{"compound": "Cu10Sn3", "space_group": "P63/m", "system": "Li substituting for Cu (site 1 of 4), 1 in 20", "method": "DFT-PBEsol", "DOS within ~0.4 eV of EF [states/eV per atom]": 0.223}
{"compound": "monoclinic CoGe2", "space_group": "C2/m, #12", "system": "(100)-oriented surface, slab thickness = 3.6 Å", "method": "DFT-HSE06", "remark": "doubtful", "DOS within ~0.2 eV of EF [states/eV per atom]": 0.357}
{"compound": "Y4Ag2ZnAl", "space_group": "R-3m", "system": "(10-10) surface, 5.8 Å film", "method": "BEEF-vdW", "remark": "doubtful: it includes the strain energy of another functional's geometry", "E_surf [J m-2]": 1.20}
{"compound": "monoclinic InAg3", "space_group": "C2/m, #12", "system": "Ga_In center, site fraction 1/8", "method": "DFT-HSE06", "substitution energy [eV]": 0.28}
{"compound": "SiP", "system": "As_Si center in a sheet, site fraction 1/32", "method": "vdW-DF3-opt1", "computed maximum bandgap in the neighbourhood of the Fermi energy [eV]": 1.264, "computed highest occupied to lowest unoccupied eigenvalue gap [eV]": 0.000}
{"compound": "tetragonal Nb4TiGe3", "space_group": "I4/mcm, #140", "system": "(100)-oriented surface, slab thickness = 10.1 Å", "method": "DFT-r2SCAN", "WF [eV]": 4.34}
{"compound": "monoclinic In4ZnBa", "space_group": "P21/m, #11", "system": "Rb_Ba center, site fraction 1/4", "method": "DFT-HSE06", "substitution energy [eV]": 1.60}
{"compound": "MgZn2Te3", "space_group": "I-4m2", "system": "(100) surface, 8.7 Å film", "method": "r2SCAN+D4", "computed direct gap Eg,dir [eV]": 2.473}
{"compound": "tetragonal FeMnBaP2", "space_group": "I-4m2, #119", "system": "(100)-oriented surface, slab thickness = 7.6 Å", "method": "BEEF-vdW", "WF [eV]": 3.59}
{"compound": "Hf2IrAl3", "space_group": "P63/mmc", "system": "Pt substituting for Ir, 1 in 6", "method": "DFT-r2SCAN", "DOS within ~0.4 eV of EF [states/eV per atom]": 0.742}
{"compound": "SiS2", "system": "(010) film, about 12 Å thick, with Se for the outermost S", "method": "DFT-r2SCAN", "computed energy gap [eV]": 2.60}
{"compound": "Fe4Co3Pd", "space_group": "I4/mmm", "system": "(100) surface, 3.8 Å film", "method": "DFT-r2SCAN", "DOS within ~0.2 eV of EF [states/eV per atom]": 0.517, "spin polarization near the Fermi level [%]": -47.73, "highest spin moment of any atom [Bohr magnetons]": 3.226}
{"compound": "tetragonal Mo2NbVO10", "space_group": "P4mm, #99", "system": "neutral Va_Mo center, pure-element reservoirs, 28-atom supercell", "method": "DFT-PBEsol", "energy of formation [eV]": 8.22}
{"compound": "triclinic Hg7Se2Te5", "space_group": "P1, #1", "method": "DFT-r2SCAN", "lattice parameter a [Å]": 4.573, "b-axis lattice constant [Å]": 7.919, "lattice constant c [Å]": 13.68}
{"compound": "tetragonal GaZn2PN4", "space_group": "I-4, #82", "method": "PET-MAD-S 1.6 (machine-learned potential)", "atomic volume [Å3/atom]": 10.6}
{"compound": "monoclinic PbNiNa2O4", "space_group": "P2/m, #10", "system": "neutral H_i center, pure-element reservoirs, 32-atom supercell", "method": "r2SCAN+rVV10", "remark": "doubtful: it includes the strain energy of another functional's geometry", "energy of formation [eV]": 0.44}